Li2RaSnSe4 in I-42m; MS-PBEl; hole mass (harmonic mean over directions) 0.899 m_e
CsKCd2P2 in C2/m; r²SCAN; hole mass (harmonic mean over directions) 0.139 m_e
Rb2ReI6 in Fm-3m; TASK (remark: not the ground state; doubtful); hole mass (harmonic mean over directions) 1.032 m_e
K5RbBr6 in Cm; GGA-PBEsol (remark: doubtful); hole mass (harmonic mean over directions) 1.420 m_e
Ga2Se5 in C2/m; LDA; hole mass (harmonic mean over directions) 0.679 m_e
Sn2ZrF8 in C2/m, 2D sheet, 1 layer; r2SCAN+rVV10 (remark: doubtful); hole mass (harmonic mean over directions) 1.772 m_e
Bi2Sb2S3Se3 in Pmc21, 2D sheet, 2 layers; HISS (remark: doubtful); hole mass (harmonic mean over directions) 1.376 m_e
spinel magnesium orthogermanate; GGA-PBEsol; hole mass (harmonic mean over directions) 0.891 m_e
Sr8S2Te5Se in Immm; r²SCAN; hole mass (harmonic mean over directions) 0.432 m_e; energy of mixing from Sr4SSe3 and Sr4STe3 in the Cmmm structure 22.32 meV/atom
Zn2In2O5 in R3m; PBEsol+D3 (remark: doubtful); hole mass (harmonic mean over directions) 1.934 m_e
demicheleite-(Cl) (bismuth sulfochloride); vdW-DF-C09; hole mass (harmonic mean over directions) 0.609 m_e
Bi2Sb4SeTe8 in Cm; PBEsol+D3 (remark: doubtful); hole mass (harmonic mean over directions) 0.169 m_e
Al5PSb2As2 in Cm; SCAN; hole mass (harmonic mean over directions) 0.322 m_e
SnCdHg2Se4 in I-42m; WC; hole mass (harmonic mean over directions) 0.708 m_e
GaAl2Te3 in C2/m; LDA; hole mass (harmonic mean over directions) 0.414 m_e
Ga2SiO5 in Cmcm; r²SCAN (remark: doubtful: two programs disagree under PBEsol); hole mass (harmonic mean over directions) 1.501 m_e